{"compound": "CuMgP", "space_group": "Pnma, #62", "method": "r²SCAN", "one-dimensional r.m.s. amplitude of vibration of magnesium atoms at 298 K [Å]": 0.094, "one-dimensional r.m.s. amplitude of vibration of copper atoms at 298 K [Å]": 0.105, "one-dimensional r.m.s. amplitude of vibration of phosphorus atoms at 298 K [Å]": 0.077}